Calculated properties

Crystal & Space group & Theory & Result \\
\hline
V6IrGa intermetallic & Amm2 & DFT (r2SCAN) & imaginary part of the interband dielectric function at 3 eV 26; imaginary part of the interband dielectric function at 5 eV 10 \\
PtAuSn2 intermetallic & Pmmn & DFT (r2SCAN) & hyperbolic bandwidth 0.00 eV; mean imaginary part of the interband dielectric function from 800 to 2500 nm 35 \\
Na3B20 & Cmmm & DFT (r2SCAN) & L* (CIELAB colour) 43; CIELAB a* (+ red, − green) -3; CIELAB b* -12; CIELAB chroma C* 12 \\
titanium manganese antimonide Ti10MnSb5 & I422 & DFT (r2SCAN) & DOS at the Fermi level (SOC included) 0.72 per eV per atom \\
Ba5Pd6 intermetallic & Cmmm & DFT (r2SCAN) & L* (CIELAB colour) 70; CIELAB a* (+ red, − green) 2; CIELAB b* 1; CIELAB chroma C* 2 \\
Y5Bi4Se & I4/m & r2SCAN+rVV10 & L* (CIELAB colour) 69; CIELAB a* (+ red, − green) -2; CIELAB b* 1; CIELAB chroma C* 2 \\
barium lanthanum telluride BaLa2Te3 & P-3m1 & r2SCAN+rVV10 & mean atoms-in-molecules (AIM) basin volume for Ba 29.0 Å3; mean atoms-in-molecules (AIM) basin volume for La 25.1 Å3; mean atoms-in-molecules (AIM) basin volume for Te 46.3 Å3 \\
lithium thorium selenide Li4ThSe4 & C2/m & DFT (r2SCAN) & mean atoms-in-molecules (AIM) basin volume for Li 4.2 Å3; mean atoms-in-molecules (AIM) basin volume for Th 21.5 Å3; mean atoms-in-molecules (AIM) basin volume for Se 43.2 Å3 \\